Simulation summary

zircon-type ScVO4 [I4_1/amd, No. 141] / PET-OMAD-S (machine-learned potential) / shear modulus (Hill average) 43.62 GPa / Young's modulus (Hill average) 119.5 GPa / elastic constant C11 256.7 GPa / elastic constant C12 77.53 GPa / elastic constant C13 103.0 GPa / elastic constant C33 300.4 GPa
tetragonal Mo3Rh2Cu3 [P-4m2, No. 115] / PET-OMat-S (machine-learned potential) / shear modulus (Hill average) 59.37 GPa / Young's modulus (Hill average) 162.5 GPa / elastic constant C11 232.9 GPa / elastic constant C12 189.4 GPa / elastic constant C13 188.7 GPa / elastic constant C33 259.9 GPa
rhombohedral MnZnSe2 [R-3m, No. 166] / MACE-MPA-0 (machine-learned potential) (remark: not the ground state) / shear modulus (Hill average) 28.03 GPa / Young's modulus (Hill average) 74.33 GPa / elastic constant C11 109.8 GPa / elastic constant C12 50.33 GPa / elastic constant C13 50.49 GPa / elastic constant C33 118.4 GPa
YHf2Rh3 [P4/mmm] / PET-OMat-S (machine-learned potential) / shear modulus (Hill average) 41.49 GPa / Young's modulus (Hill average) 113.1 GPa / elastic constant C11 176.6 GPa / elastic constant C12 126.5 GPa / elastic constant C13 105.2 GPa / elastic constant C33 216.2 GPa